Q: What does r2SCAN+rVV10 give for C3H8NaO6P (P21/c, No. 14)?
A: The O 2p orbital occupancy per atom is 4.9 and the O 2p-band center vs. VBM (occupied states) is -3.40 eV.